Compound	Space group	System	Theory	Remark	Substitution energy [eV]
MoSi2-type PdTi2	I4/mmm	cadmium atom occupying a titanium lattice site, 1 out of 18	DFT-PBEsol	-	0.86
tetradymite-type Sb2SeTe2	-	bismuth atom occupying an antimony lattice site, 1 out of 14	r²SCAN+rVV10	-	-0.36
PtBr2I2	C2/m	selenium atom occupying a bromine lattice site, 1 out of 10	HSE06+D3(BJ)	-	1.67
V3Ta2TiC3	P3m1	iron atom occupying a vanadium lattice site (site 1 of 3), 1 out of 12	DFT-PBEsol	-	0.73
ScAgSn	P63mc	In substituting for Sn, 1 in 12	DFT (r2SCAN)	doubtful	0.38
In2Ga5Sb7	I-4m2	Cd substituting for Ga (site 1 of 3), 1 in 10	r²SCAN+rVV10	-	0.64
zinc-blende SiGe	F-43m	S substituting for Ge, 1 in 27	r²SCAN+SOC	doubtful: it includes the strain energy of another functional's geometry	1.46
Au3CsS2	P-3m1	chlorine atom occupying a sulfur lattice site, 1 out of 12	DFT (LDA)	doubtful: it includes the strain energy of another functional's geometry	0.97
LaPd4Ga	Cmmm	Pb substituting for Ga, 1 in 6	r²SCAN+SOC	doubtful: it includes the strain energy of another functional's geometry	1.29
Ti4SnTe8	R-3m	Se substituting for Te (4-fold site), 1 in 16	r²SCAN+D3(BJ)-ATM	-	-0.77
LaNa2KCl6	R3	lead atom occupying a sodium lattice site (site 1 of 2), 1 out of 6	DFT (r2SCAN)	-	3.52
cubic titanium trialuminide	-	magnesium atom occupying an aluminum lattice site, 1 out of 24	DFT (r2SCAN)	-	0.54